InTi2Ge (P4/mmm, tetragonal) by GGA-PBEsol → atomic volume 16.8 A^3/atom
Co4Sc5Sb (P4/mmm, tetragonal), treated as non-magnetic by DFT-LDA → mean density of states in a window of roughly ±0.4 eV centred on E_F 0.587 states/eV per atom
Ta6O (C2/m, monoclinic) by GGA-PBEsol → mean density of states in a window of roughly ±0.4 eV centred on E_F 0.654 states/eV per atom
brookite (TiO2), biaxially strained by +1.5% in the (001) plane, cell otherwise fixed by GGA-PBEsol → reciprocal of the direction-averaged inverse hole effective mass 1.535 m0, energy relative to the unstrained structure 6.248 meV atom⁻¹, avg. in-plane stress (+ = tension) 6.765 GPa; vs experiment: unstrained TiO2 (anatase, I41/amd): hole mass = 0.8 m_e
Ga7Sb3As4 (R3m) by TASK (remark: doubtful: the gap is so narrow that the bands may be crossed or inverted) → calculated smallest valence-to-conduction band gap at the same k-point 0.122 eV
Zn2Si2AsP2Sb (P1, triclinic) by GGA-PBEsol → CBM effective mass 0.23 m0
CdAg3Y4 (P4/mmm, tetragonal) by r²SCAN → atomic volume 24.4 A^3/atom
Zr2N2Te (P-3m1, trigonal), under uniaxial strain of +0.75% in the [11-20] direction by r²SCAN → atomic volume 16.8 A^3/atom